Simulation summary

compound	symmetry	case	theory	remark	isotropic component of the ¹⁷⁷Hf hyperfine tensor [MHz]	¹⁷⁷Hf anisotropic hyperfine parameter b (A∥ = a + 2b) [MHz]
baddeleyite-type hafnium oxide	-	pair made of a vacant O site and Sc on the Hf site, charge +2, spin 1/2, on the O site with 3 Hf at a mean 2.08 Å, about C1 symmetry, nucleus: Hf with 7 O at 2.04 to 2.31 Å, 2.31 Å from the atom with the most spin	PBEsol on HSE06 geometries	the isotropic part lacks core polarization	-12.1	-0.42
HZO	Pc, monoclinic	S on the O site, polar orthorhombic phase, Hf and Zr in alternate (001) planes, charge -1, spin 1/2, on the O site with 1 Hf and 2 Zr at a mean 2.11 Å, about C1 symmetry, nucleus: Hf with 7 O at 2.03 to 2.27 Å, 3.42 Å from the atom with the most spin	DD-PBE0 on HSE06 geometries	hardly checked against measurements for such a metal; the isotropic part lacks core polarization	7.69	-0.40